Formula & Symmetry & Theory & Clamped-ion dielectric permittivity ε(∞) \\
\hline
YSeCl & Pmmn & DFT (r2SCAN) & 4.48 \\
cubic BiO$_{3}$Sb & F-43m, no. 216 & DFT (r2SCAN) & 4.79 \\